Formula; Symmetry; System; Method; Remark; Result
amorphous In-Ga-Zn oxide (In:Ga:Zn = 2:1:2); -; random atom, defect-free; LAK ΔSCF on r2SCAN geometries; "not checked against measurements; a learned potential made the glass"; "In 3d core-level shift (CLS) averaged over 14 sites and referenced to the mean In binding energy in the defect-free film 0.06 eV; XPS binding-energy shift of In 3d from the indium average in the defect-free film (lowest value among 14 sites) -0.42 eV; Eb(In 3d, highest of 14 sites) − Eb(In 3d, defect-free film mean) 0.46 eV; 1σ width of the In 3d core-level shift (CLS) distribution for 14 sites 0.24 eV; In 3d XPS binding-energy shift from the element's average in the defect-free film (mean over the 8 sites 5-fold coordinated by O) -0.04 eV; In 3d XPS binding-energy shift from the element's average in the defect-free film (mean over the 4 sites 6-fold coordinated by O) 0.12 eV"
a single Mn adatom on Mo(110) under 3% of biaxial compression; -; -; r2SCAN+rVV10; not checked against measurements; ΔE_hop, easy direction 0.261 eV
clean monoclinic HfO2(001) surface; -; "Cl atom (bonded to Zr, and to Hf of the surface; one of 2 alike) of intact adsorbed ZrCl4, adsorption density 0.95 nm⁻²"; r2SCAN ΔSCF on r2SCAN+rVV10 geometries; "not checked against measurements; the surface is metastable, as it has a lower form; partly dissociated, with a bond stretched by over 18%; a bond of the surface opens"; "Cl 2p3/2 XPS chemical shift referenced to the Cl atom bonded to Zr in the free ZrCl4 molecule -1.87 eV; Cl 2p3/2 CLS in the initial-state approximation, relative to Cl bonded to Zr in isolated ZrCl4 molecules -0.74 eV; final-state contribution to the Cl 2p3/2 core-level shift relative to Cl bonded to Zr in gas-phase ZrCl4 -1.13 eV"
cubic yttria; No. 206; interstitial helium atom, in the energetically most favorable arrangement on its migration route; DFT (PBEsol); not checked against measurements; relaxation volume in charge state 0 2.0 Å³
bare tetragonal SrTiO3(001), SrO-ended; -; ordered monolayer of the alcohol C4H10O (R-OH → RO* + H*, R = butyl, H* on a surface anion); optB88-vdW on rev-vdW-DF2 geometries; this kind of calculation missed its lab check; grafting density that minimizes the energy per molecule (candidates 3.3 and 4.95) 3.30 molecules/nm²
gallium-doped Si3Ge (P-4m2) containing 2.5×10²⁰ cm⁻³ of substitutional Ga_Si (0.694% of that sublattice); -; ordered alloy, neutral dopants (periodic supercell), site neighbored by 2 Si and 2 Ge, pristine r2SCAN lattice, site symmetry mm2; r2SCAN meta-GGA; "not checked against measurements; another form is close in energy, and other methods may prefer it"; "(c − c₀)/c₀ expected on cell optimisation 0.061 %; eigenstrain perpendicular to the c axis 0.004 %; doping-induced linear strain coefficient β (ε = βN) 0.92 Å³; calculated energy gap change attributable purely to doping-induced lattice strain -0.001 eV"
ScN; Fm-3m; cleavage on the (100) plane, cut between atomic planes 2.25 Å apart, with Sc and N outermost on both sides; r2SCAN+rVV10 on r2SCAN geometries; not checked against measurements; "ideal work of separation to form two surfaces relaxed with (1×1) periodicity 3.16 J/m2; unrelaxed cleavage energy (total for both faces) 3.24 J/m2; σ_max of the rigid traction–separation curve (estimated at the r²SCAN peak position) 23.4 GPa"
vertically stacked bilayer of PtSSe over ZrS2 (PtSSe ordered S-Pt-Se from below) at the midway point between AbC AcB and AbC BaC stacking; -; site order bottom to top, uppercase = anion, coherently strained layers; HSE06-D3(BJ) on r2SCAN+rVV10 geometries; "not checked against measurements; sensitive to the layer spacing, which this method didn't relax"; ΔE vs. AbC AcB stacking 28.76 meV per unit cell